First-principles data

At the r²SCAN level, MnCo3Ga2 [Cmmm, #65] shows a shear modulus G of 91 GPa and an E-modulus of 231 GPa. At the r2SCAN, at 300 K with vibrations level, La2NiSnO6 [P2_1/c, #14] shows a r2SCAN volume at 300 K including vibrational effects of 13.04 Å³/atom. At the AMSET (on r2SCAN's bands) level, Ga4SnSb2Te [I-42m, #121] (light: sun, lifetime: 1, gap: HSE06, bands: semilocal, shift: 0.08) (remark: with an input set by hand) shows an electron drift mobility in the PV cell of 50054.7 cm²/(V s) and a hole drift mobility in the PV cell of 448.2 cm²/(V s). According to r²SCAN, PbMo6Se8 [R-3] has a net magnetic moment μ of 0.00 μB/atom.